{"compound": "F solute at the bcc W Σ17(530)[001] STGB", "system": "1.14 solute atoms per nm²", "method": "r2SCAN meta-GGA", "remark": "this method missed its lab check", "segregation energy from its most stable site in bulk W (negative if bound) (most stable site) [eV]": -3.10}